First-principles data

Crystal  Space group  Case  Functional  Average distance from Co to its 12 nearest neighbors [Å]
FeCoPt3PdNi2  Pmm2  1 + 1 superlattice  DFT-PBE  2.711